Calculations on Fe₄IrCoGe₂ in P-4m2 with MACE-MPA-0 (machine-learned potential) (remark: without LO-TO splitting) yield a highest zone-center phonon frequency of 252 cm⁻¹.
With r2SCAN meta-GGA, we obtain for PdPtNi₂Ge₂ in P4mm a formation energy of -0.4 eV per atom.